Calculated properties

When the reaction Ge2H6(g) → GeH3* + GeH3* (dissociative adsorption) at the two atoms of one dimer (bare Si and bare Si) on H-passivated Si(001)-2×1, except at the reaction site, with a single subsurface As atom just below that site (surface supercell of 2.36 nm²) is calculated with RPBE//r2SCAN+rVV10 (remark: not checked against measurements), the adsorption energy before reaction (negative if bound) is 0.34 eV and the reaction energy (from the separated reactants to the product) is -1.03 eV. We ran PBE0-D3(BJ) on r2SCAN+rVV10 geometries on one Ar atom in non-crystalline Nb2O5 (min.-energy site, 1 cell, d(center–nearest atom) = 2.72 Å in pristine glass, min. contact d(Ar···O) = 2.87 Å) (remark: not checked against measurements; a learned potential made the glass) and found that its solution energy (from the free gas, negative if bound) is 0.19 eV. We ran ωB97X-D3(BJ) on gaseous OsF5⁺ (triplet, cation of: osmium pentafluoride) and found that its shortest Os-F distance (center to ligand) is 1.763 Å, its longest Os-F distance (center to ligand) is 1.829 Å, its smallest F-Os-F angle is 90 degrees and its largest F-Os-F angle is 180 degrees. We ran transition-state theory on optB88-vdW//r2SCAN+rVV10 on MoF6 adsorbed on a full inhibitor layer of acetic acid (bound by AcOH + OH* → C2H3O2* + H2O; 3.4 per nm²) on a-SiO2 slab with 4.1 surface OH per nm² (surface cell area 1.45 nm², p = 10 Pa) (remark: not checked against measurements; one patch of a glass that a learned potential made; the slab has a lower form; with estimated vibrations) and found that its log10 of the equilibrium fractional coverage by the intact molecule, ignoring reactions (400 °C) is -11.6. When gaseous MoCl2(NMe2) (name: dichloro(dimethylamido)molybdenum) is calculated with ωB97M-V//ωB97X-D3(BJ) (remark: not checked against measurements), the vertical ionization energy is 8.22 eV, the adiabatic ionization energy is 7.73 eV, the vertical electron affinity is 0.88 eV, the adiabatic electron affinity is 1.40 eV and the anion vertical detachment energy is 2.26 eV. When a Zn atom (bonded to 4 O; 4.00 Å from the defect) at an O vacancy (charge +2; the missing O was bonded to 1 In, 1 Ga and 2 Zn; nearest metals Zn at 1.9 Å, Ga at 2.1 Å, Zn at 2.5 Å, In at 3.0 Å and Ga at 3.1 Å) in amorphous InGaZnO4 (a-InGaZnO4) is calculated with HSE06 on r2SCAN geometries (remark: such values missed their lab check; a learned potential made the glass), the quadrupole coupling C_Q of ⁶⁷Zn is 13.4 MHz. We ran ωB97M-V//ωB97X-D3(BJ) on the gas-phase dissociation SiMe3(CH2tBu)⁺ → SiMe3⁺ + CH2tBu (remark: not checked against measurements) and found that its dissociation energy at 0 K is 1.21 eV. We ran LDA on rutile-phase TiO2 containing 1 Be in place of Ti and 1 vacant O site per 8 formula units (lowest-energy configuration in the search, zero-stress geometry, symmetry P1, a ≤ b along the parent rutile axes) (remark: the same calculation in r2SCAN+rVV10 missed its lab check; the cell is polar, so this may be a frozen ferroelectric's response; undoped rutile TiO2 comes out much too soft) and found that its soft-mode frequency along a is 129 cm-1, its soft-mode frequency along b is 245 cm-1, its soft-mode frequency along c is 146 cm-1, its soft-mode share of the ionic permittivity along a is 0.12, its soft-mode share of the ionic permittivity along b is 0.20 and its soft-mode share of the ionic permittivity along c is 0.16. We ran r2SCAN with HSE06 band edges on Ni on Zr's site in ZrO2 (P42/nmc) (remark: this method missed its lab check on levels) and found that its zero phonon line (electron capture at charge -1) is 3.40 eV, its relaxation energy (electron capture at charge -1) is 1.00 eV, its mean phonon energy (electron capture at charge -1) is 54 meV, its lower bound on the Huang Rhys factor (electron capture at charge -1) is 18.3, its classical barrier to nonradiative capture (electron capture at charge -1) is 1.44 eV and its emission width at 300 K (electron capture at charge -1) is 0.62 eV. When gaseous TaBr⁺ (quartet, cation of: tantalum monobromide) is calculated with B2GP-PLYP-D3(BJ)//ωB97X-D3(BJ) (remark: the doublet is spin-contaminated, so the true gap may differ much), the electronic energy of the doublet relative to the quartet is 0.31 eV. We ran r²SCAN on t-phase ZrO2 (P42/nmc) doped with 6.25% Sc (cation-site basis) and 3.12% F (anion-site basis) (fully relaxed, single Zr30Sc2O62F2 SQS) (remark: not checked against measurements) and found that its shortest edge of the pseudocubic cell is 5.095 Å, its middle edge of the pseudocubic cell is 5.095 Å and its longest edge of the pseudocubic cell is 5.226 Å. We ran LAK on r2SCAN geometries on an In atom (bonded to 5 O at 2.03 to 2.27 Å) in non-crystalline In–Ga–Zn oxide with [In]:[Ga]:[Zn] = 1:1:2 (defect-free quenched configuration #2) (remark: such values missed their lab check, which had only other elements; a learned potential made the glass) and found that its quadrupole coupling C_Q of ¹¹⁵In is 306 MHz. When the reaction O-[C4H12NSi]* + MoOCl4 → O-MoOCl3* + [C4H12NSi]Cl at a full inhibitor layer of bis(dimethylamino)dimethylsilane (bound by SiMe2(NMe2)2 + H* → SiC4H12N* + C2H7N; 1.8 per nm²), less one molecule per cell, on a-Al2O3 slab with 7.2 surface OH per nm² (supercell area of 1.11 nm²) is calculated with rev-vdW-DF2//r2SCAN+rVV10 (remark: not checked against measurements; one patch of a glass that a learned potential made; other bonds change too; the slab has a lower form), the reaction energy (from the separated reactants to the adsorbed products) is -0.84 eV and the reaction energy (from the separated reactants to the separated products) is -0.19 eV. We ran PBEsol (partly with r2SCAN force constants) + T-matrix and Boltzmann transport on Cu_i in zinc-blende BN (q = -1, defect density 1×10²⁰ cm⁻³, without phonon-carrier scattering) (remark: the same calculation in r2SCAN missed its lab check on dopants that give free carriers; the defect's scattering is probably a little low; from a small supercell, whose images affect the defect strongly) and found that its mean phonon-defect scattering rate (3 THz) is 1.7 ns⁻¹, its mean phonon-defect scattering rate (4 THz) is 11 ns⁻¹, its mean phonon-defect scattering rate (6 THz) is 370 ns⁻¹, its mean phonon-defect scattering rate (8 THz) is 210 ns⁻¹, its mean phonon-defect scattering rate (12 THz) is 210 ns⁻¹ and its mean phonon-defect scattering rate (16 THz) is 180 ns⁻¹. When H on O's site in HfSiO4 (I41/amd) is calculated with DD-RSH-CAM (remark: the carriers may be the host's own; this method missed its lab check), the transition level above valence band (+1/-1) is 6.75 eV and the transition level below conduction band (+1/-1) is 2.11 eV. When aqueous Si–N bond cleavage in Si(NH2)3-NHSiH3 (Si3N4 cluster model) by H2O with the assistance of H3PO4 (3 additional explicit water molecules, 1 M etchant, associative mechanism) is calculated with r2SCAN-D4/SMD//B3LYP-D4 (remark: this method missed its lab check; the change with temperature is unreliable; probably overstates the barrier, as another protonated group would leave first; ωB97M-V's Si-N barriers are far below those from measured etch rates), the log10 of the Eyring rate per bond in s⁻¹ (80 °C, 1 mol/L of etchant) is 1.8 and the log10 of the Eyring rate per bond in s⁻¹ (160 °C, 1 mol/L of etchant) is 4.0. When the reaction MoCp(CO)2(NO)(g) + 1/6 (CH3)3CNH2(g) → Mo(s) + 1/6 CH3C(CH2)CH3(g) + 11/8 CH2CHCCH(g) + 3/2 CO2(g) + 7/12 N2(g) is calculated with CCSD(T) with measured sublimation enthalpies, the reaction enthalpy at 298 K is 0.48 eV. When C on Si's site next to interstitial N in diamond cubic Si (Fd-3m) (in its lowest form at each charge) is calculated with HSE06, the relaxation volume (charge -1, Fermi level at the valence band top) is -15.5 Å³, the relaxation volume (charge -1, Fermi level at the conduction band bottom) is -12.7 Å³, the slope of the formation energy with tensile biaxial strain in the (001) plane (charge -1, Fermi level at the valence band top, minimum over orientations) is 105 meV/%, the slope of the formation energy with tensile biaxial strain in the (001) plane (charge -1, Fermi level at the valence band top, maximum over orientations) is 127 meV/%, the slope of the formation energy with tensile strain under uniaxial stress along [110] (charge -1, Fermi level at the valence band top, minimum over orientations) is -14 meV/% and the slope of the formation energy with tensile strain under uniaxial stress along [110] (charge -1, Fermi level at the valence band top, maximum over orientations) is 121 meV/%. We ran r2SCAN+rVV10 on free-standing monolayer phosphorene and found that its computed band gap is 1.03 eV. We ran RPBE on Rh on Co's site in fluorite-type CoSi2 (Fm-3m) (remark: not checked against measurements) and found that its isotropic principal value of the elastic dipole (positive if it expands the crystal) is 7.3 eV. We ran ωB97M-V//r2SCAN+rVV10 on the reaction Sn* + 4 F* + 2 SiCl4(g) → Sn vacancy + SnF2Cl2(g) + 2 SiFCl3(g) at a top Sn atom (originally bonded to 5 O and 1 F) on fluorine-terminated rutile SnO2(110) at 9.3 F nm⁻² (cell area 1.29 nm²) (remark: r2SCAN+rVV10 missed its lab check on which materials etch; sensitive to the slab's thickness) and found that its overall reaction energy per atom removed is 4.10 eV. We ran r2SCAN+rVV10 on a Si dangling bond (backed by three Si, a centre of the Pb family) near the interface of SiO2 on Si(110) (0.7 Å into the Si from interface 2, total charge 0, reaction: Si• + H2O → Si-OH + H) (remark: one path at one site in one model; the bonds that change differ from those named; the released atom ends up bonded, not free; the products have a lower arrangement; not checked against measurements) and found that its reverse barrier is 0.57 eV. When Ti_W with an adjacent Se vacancy in freestanding single-layer 2H-WSe2 is calculated with HSE06 (remark: such values missed their lab check), the transition level above valence band (+1/0) is -0.12 eV, the transition level below conduction band (+1/0) is 2.20 eV, the transition level relative to the vacuum level (+1/0) is -5.60 eV, the transition level above valence band (0/-1) is 0.72 eV, the transition level below conduction band (0/-1) is 1.36 eV and the transition level relative to the vacuum level (0/-1) is -4.76 eV. When an N dangling bond (backed by three Ga) near the interface of SiO2 on the polar faces of GaN (1.0 Å into the GaN from interface 2, the N face, (000-1), of GaN against SiO2) is calculated with HISS (remark: one site in one model; shallow levels aren't counted), the stable charge with the Fermi level at the VBM of GaN is 0.00 e and the stable charge with the Fermi level at the CBM of GaN is -1 e. We ran ωB97M-V/C-PCM//B3LYP-D4 on the aqueous cleavage of the Si-O bond of SiF3-OSi(OH)3 (a cluster model of SiO2) by NH2OH (by its O) (3 further explicit waters, etchant at 1 mol/L, associative path) (remark: this method missed its lab check) and found that its Gibbs energy of the reactant complex relative to the separated reactants (25 °C) is 16.3 kJ/mol, its Gibbs energy of the first transition state relative to the separated reactants (Si-O forms and H transfer, 25 °C) is 25.8 kJ/mol, its Gibbs energy of the first intermediate relative to the separated reactants (adduct, 25 °C) is -15.5 kJ/mol, its Gibbs energy of the second transition state relative to the separated reactants (Si-O forms, 25 °C) is 4.2 kJ/mol, its Gibbs energy of the second intermediate relative to the separated reactants (adduct, 25 °C) is -7.2 kJ/mol and its Gibbs energy of the third transition state relative to the separated reactants (Si-O breaks and 2 H transfers, 25 °C) is 28.1 kJ/mol. We ran PBEsol on wurtzite AlN with Mg on 33.3% of the cation sites and Ta on 16.7% of the cation sites (stress-free, one quasi-random Al24Mg16Ta8N48 cell, single domain) (remark: not checked against measurements; functionals disagree widely) and found that its piezoelectric constant e33 is 3.41 C/m². We ran a mean-field microkinetic model on rev-vdW-DF2 (worse than guessing on published processes) on thermal atomic layer deposition of Al3Sc on the Al/Sc-terminated Al3Sc(111) surface using Sc(Me-amd)3 followed by Al(C2H5)3 (doses: 10 Pa for 2 s then 100 Pa for 10 s, with 5 s purges, Me-amd: N,N'-dimethylacetamidinate) (remark: this model missed its lab check; the precursor already loosens a ligand as it lands; the model has no sink for the precursor's carbon, so any that stays limits growth; no growth of Al3Sc, with solid AlN favoured; that may be false, as this functional puts deposition too far uphill) and found that its net Al growth per cycle (100 °C) is 0.00 atoms/nm² and its net Sc growth per cycle (100 °C) is 0.00 atoms/nm². When B in-diffusion at Al/Ni-terminated NiAl(110) (1.4 B atoms per nm², from the lowest-energy adsorption site to the lowest-energy subsurface site at depth ≤ 2.15 Å) is calculated with RPBE on rescaled rev-vdW-DF2 geometries (remark: not checked against measurements), the overall barrier (without zero-point energy) is 0.82 eV. We ran r²SCAN on wurtzite ZnO containing 66.7 at.% magnesium relative to total cations ((0001) film, +2% epitaxial strain, one Mg32Zn16O48 SQS supercell, single-domain state) (remark: not checked against measurements) and found that its piezoelectric constant e33 is 2.19 C/m², its piezoelectric constant e31 is -0.63 C/m², its piezoelectric constant e15 is -0.32 C/m² and its piezoelectric constant e31,f of a clamped film is -2.77 C/m². We ran HSE06-D3(BJ)//r2SCAN+rVV10 on the reaction SiHCl3(g) → SiCl3* + H* (dissociative adsorption) at two bonded surface atoms (bare Ge and bare Ge) on otherwise H-passivated Ge(110) surface (surface supercell of 1.36 nm²) (remark: not checked against measurements) and found that its adsorption energy before reaction (negative if bound) is -0.57 eV and its reaction energy (from the separated reactants to the product) is -1.79 eV. We ran rev-vdW-DF2 on an ordered monolayer of the alkyne C6H10 (R-C≡CH → RCC* + ½ H2, R = butyl) on unmodified cobalt (0001) (1-molecule cell, 4.76 molecules/nm²) (remark: this kind of calculation missed its lab check; such changes were mostly too negative) and found that its change in work function on coating is -1.37 eV. We ran RPBE on rock-salt TiN (Fm-3m) (remark: not checked against measurements) and found that its electron-phonon coupling constant λ is 0.755, its transport electron-phonon coupling constant λ_tr is 1.04 and its logarithmic average phonon energy ω_log is 31.5 meV.